First-principles data

When orthorhombic Nb2MoO8 (Cmm2) ((001)-plane biaxial strain: +2%) is calculated with r2SCAN (remark: doubtful: two programs disagree under PBEsol), the strain energy is 16.02 meV atom⁻¹.
When orthorhombic Zr2TiV6Mn3 (Immm) (uniaxially strained by +1% along [001], zero transverse strain) is calculated with r2SCAN, the average nearest-neighbor distance ⟨d_NN⟩ is 2.531 Å, the minimum distance from V to its nearest neighbors is 2.445 Å and the maximum first-shell bond length around vanadium is 3.179 Å.
When orthorhombic ZrIrSi (Pnma) is calculated with HSE06, the average volume per atom is 15.9 Å³ per atom.
When orthorhombic SiCP2 (Pmn21) is calculated with LDA, the N(E) within ~0.2 eV of E_F is 0.090 states/eV per atom.